When the C_O-Ge_Si complex in quartz (SiO2) (P3221) (charge -1, spin 1/2, about C1 symmetry, nucleus: O with 2 Si at 1.59 to 1.63 Å, 2.76 Å from the atom with the most spin) is calculated with HSE06 hybrid DFT, the site-projected net spin of p character (PAW sphere) is 0.004 electrons.